DFT results

gas-phase reaction of Cu(acac)2 with SiHCl$_{3}$ to form Cu(SiCl$_{3}$)(acac) and acetylacetone (Hacac), Hacac: acetylacetone (enol), acac: acetylacetonate | PBE0-D3(BJ)//ωB97X-D3(BJ) (remark: not checked against measurements) | enthalpy barrier at 298 K with respect to the free reactants on the doublet potential energy surface: 110.8 kJ/mol
Zr-doped cubic SrTiO$_{3}$ (Pm-3m) with 6.25% of the Ti sites substituted (1.0×10²¹ cm⁻³), periodically doped with neutral impurities, r2SCAN cell parameters from before doping, excluding SOC | LAK on r2SCAN geometries (remark: not checked against measurements; forms that distort the whole host were lower) | VBM energy of the doped crystal relative to the pristine VBM, after alignment at the host cores: -0.027 eV | VBM spectral weight: 100 % | fraction of the valence band edge state on zirconium: 0.0 % | conduction-band shift ΔE$_{c}$ relative to the undoped crystal, aligned at the host cores: 0.040 eV | Bloch character retained by the conduction band edge: 87 % | Zr character at the bottom of the conduction band: 0.8 %
AlN(10-10) with one NH$_{2}$ on each top Al and one H on each top N, after adsorption of 2.2 HF per nm², removal of one surface atom as NH3(g), 0.93 nm² supercell | r2SCAN+rVV10 (remark: not checked against measurements; an upper bound) | lowest-energy removal cost among the sites examined, any ligands taken off the surface: 0.51 eV
copper dialuminide (space group I4/mcm), unsupported (110) film with a thickness of 3.11 nm, made, 29-atomic-layer slab with two Al-terminated surfaces, each cleaved 1.35 Å above the underlying Al layer, top side carrying an ordered H adlayer of 4.9 × 10¹⁴ atoms/cm² | r2SCAN meta-GGA | N(E$_{F}$) per atom of the conductor: 0.305 states/(eV atom)
monoclinic zirconium(IV) oxide (space group P2$_{1}$/c), Mn-for-Zr substitution (MnZr), charge -1, spin 2, about C1 symmetry, nucleus: Zr with 7 O at 2.06 to 2.31 Å, 3.3 Å from the atom with the most spin | PBEsol on HSE06 geometries (remark: not checked against measurements) | C$_{Q}$(⁹¹Zr): -27.4 MHz
the reaction MoO2Br2* → MoO2Br* + Br* on Mo(321) precovered with 10.8 H per nm², 1.11 nm² cell | rev-vdW-DF2 (remark: the layer rearranges into a higher form than its reference, and a lower one may exist) | length of the breaking Mo-Br bond in the transition state: 4.19 Å | absolute value of the transition-state imaginary frequency, frozen slab: 27 cm-1 | Q$_{ads}$^TS (Bader, net): -2.18 e | zero-point energy correction to the forward activation energy: 0.00 eV
nitrogen vacancy near the Si$_{3}$N$_{4}$/GaN(1-100) interface, 1.6 Å deep in GaN, measured from interface 2, 4-fold coordinated by Ga | HSE06 hybrid DFT (remark: one site in one model; this method missed its lab check) | isotropic hyperfine coupling constant A$_{iso}$ of the 69Ga nucleus with the most spin density, charge state +2: 193.4 MHz
rutile titanium(IV) oxide, vanadium-for-Ti substitution, net spin moment: 1 μB for charge 0, 2 μB for charge -1 | HISS (remark: depends on the cell's size; such values missed their lab check) | E$_{em}$ for electron capture at q = 0 (vertical, if radiative): 0.47 eV | vertical defect-to-conduction-band transition energy, initial charge -1: 2.99 eV
pre-reaction complex of the gas-phase protolysis ZrCl$_{4}$ + CH$_{3}$CH(CH$_{3}$)OH → Zr(CH$_{3}$CH(CH$_{3}$)O)Cl$_{3}$ + HCl, S = 0 | r2SCAN-D4//ωB97X-D3(BJ) (remark: not checked against measurements) | ΔH(298 K) relative to separated reactants: -82.9 kJ/mol
amorphous In-Zn-O with In:Zn = 1:2, In atom (bonded to 6 O; 3.75 Å from the defect) at an O vacancy holding one H (charge +1; as H on metal; the missing O was bonded to 1 In and 3 Zn; nearest metals Zn at 1.7 Å, Zn at 2.0 Å, Zn at 2.3 Å, In at 2.8 Å and In at 3.1 Å) | LAK on r2SCAN geometries (remark: such values missed their lab check, which had only other elements; a learned potential made the glass; includes a lasting rearrangement of the glass) | ¹¹⁵In NMR quadrupolar coupling parameter C_Q: -125 MHz
GaAlAs$_{2}$ (space group P-4m2) in which Be replaces 3.12% of the Al atoms (3.4×10²⁰ cm⁻³), ordered-alloy model without spin-orbit coupling, periodic arrangement of neutral dopant atoms, undoped bulk r2SCAN cell dimensions | r2SCAN meta-GGA (remark: the same calculation in HSE06 missed its lab check) | BM shift (undoped host, RBA, same hole density p): 0.169 eV | rigid-band m*$_{opt}$ of the dopant-free host at matched hole concentration: 0.467 m0 | unscreened free-carrier plasma energy from rigid emptying of the undoped host's valence bands to the same hole concentration: 1.00 eV
wurtzite GaN (space group P63mc), Cd on Ga's site next to Mg on Ga's site, net spin 1 μB at charge -1 and 0 μB at charge -2 | DD-r2SCAN (remark: the pair isn't bound at some charges) | mass-weighted displacement ΔQ between charge states -1 and -2: 1.66 amu^½ Å | largest atomic displacement between the -1 and -2 charge states: 0.10 Å
c-elemental silicon, pair made of F at an interstitial site and a substitutional Pt atom (F$_{i}$–Pt$_{Si}$), total magnetic moment 1 μB for q = 0 and 0 μB for q = -1, metastable configuration at q = -1 | HISS + one-dimensional multiphonon theory with HSE06 coupling (remark: such values missed their lab check badly, and real capture can be far faster) | direct multiphonon electron capture cross-section at 300 K, charge state 0: 1.1e-15 cm²
ordered Hf$_{0.5}$Zr$_{0.5}$O$_{2}$ (space group Pc), pair made of a Ti-for-Hf substitution and an Al-for-Hf substitution (TiHf–AlHf), polar orthorhombic phase, Hf and Zr in alternate (001) planes, charge 0, spin 1/2, about C1 symmetry, nucleus: O with 1 Al at 2.02 Å, 1 Hf at 2.05 Å, 1 Zr at 2.19 Å and 1 O at 2.26 Å, 2.26 Å from the atom with the most spin | DD-PBE0 on HSE06 geometries (remark: a lower, rearranged state exists) | ¹⁷O A$_{iso}$: -56.6 MHz | anisotropic ¹⁷O hyperfine coupling constant b (A∥ = a + 2b): -39.5 MHz | eQV_zz/h at the ¹⁷O nucleus: -2.80 MHz | site spin magnetisation (Voronoi-cell integration): 0.238 electrons
scandium-doped HfO$_{2}$ in the polar Pca2_1 phase, Sc on 6.25% of cation sites with compensating V_O on 1.56% of O sites, uniform switching with polar-spacer interchange, (001) film, ε$_{biax}$ = -2%, one quasirandom Hf$_{30}$Sc$_{2}$O$_{63}$ cell | DFT-LDA (remark: the same calculation in r2SCAN+rVV10 missed its lab check; real films switch at far lower fields) | intrinsic coercive field from max. dE/dP along the path, forward switching: 14.7 MV/cm | intrinsic coercive field from the maximum slope of the switching path, backward: 13.6 MV/cm
*HCOOH → *HCOO + *H on CH$_{2}$CHCH$_{2}$*-precovered Rh(211), 2.8 CH$_{2}$CHCH$_{2}$* nm⁻², supercell area of 1.07 nm² | rev-vdW-DF2 | length of the breaking O-H bond in the transition state: 1.44 Å | absolute value of the transition-state imaginary frequency, frozen slab: 632 cm-1 | Q$_{ads}$^TS (Bader, net): -0.36 e | zero-point energy correction to the forward activation energy: -0.19 eV